* Na₃SbCo₂O₆ (C2/m), parallel magnetic moments: PBEsol volume per atom 11 Å³/atom
* FeCoPt (P63/mmc), at 1.5 GPa: mBEEF average DOS within approximately ±0.2 eV of the Fermi level 0.291 states/eV per atom, spin polarisation of the electronic states near the Fermi level -3.77 %, largest on-site spin moment 3.054 μB
* Yb2Eu2Bi2O (I4/mmm), +4.5% biaxial strain in the (001) plane: r2SCAN (remark: 4f moments left out) net magnetization 2.0 Bohr magnetons per atom
* tetragonal Mo2B (I4/mcm), -0.5% biaxial strain in the (001) plane: r2SCAN out-of-plane strain ε⊥ for the (001) orientation 0.438 %
* In₃Al₅P₆As₂ (R3m): r2SCAN average electron effective mass 0.37 m0
* Mg₂LaInSi (I4mm): PET-MAD-S 1.6 (machine-learned potential) bulk elastic modulus 61 GPa
* LaFe₃Ge₂ (P6₃/mmc), moments aligned ferromagnetically: LDA average DOS within approximately ±0.4 eV of the Fermi level 0.948 states/eV per atom, spin polarisation of the electronic states near the Fermi level -29.65 %
* Sn₃Pb₃C₄Ge₂ (P3m1), at 1 GPa: mBEEF average DOS within approximately ±0.4 eV of the Fermi level 0.181 states/eV per atom
* AuPd₄ (R-3m): HSE06 volume per atom 15 Å³/atom
* GeSe₂ (P4₁2₁2), +3% [100]/[001] shear strain: HSE06 calculated band gap Eg 2.0 eV; vs observed: unstrained GeSe2 (amorphous): optical gap 2.1 eV (298 K)
* Ti₃NbFe (C2/m): PBEsol volume per atom 15 Å³/atom
* HfTiV2Ge2 (I4mm): optPBE-vdW average DOS within approximately ±0.4 eV of the Fermi level 0.653 states/eV per atom